HSE06 run on sinoite (disilicon dinitride oxide), point defect Cr_Si, charge +1, spin 1/2, about C1 symmetry, nucleus: Si with 1 O at 1.61 Å and 3 N at 1.71 to 1.75 Å, 3.12 Å from the atom with the most spin finished: spin density integrated over the atom's Voronoi cell = 0.007 electrons, s-orbital spin population in the atom's PAW sphere = 0.002 electrons, p-orbital spin population in the atom's PAW sphere = 0.004 electrons, atomic d spin population ρd (PAW sphere) = 0.001 electrons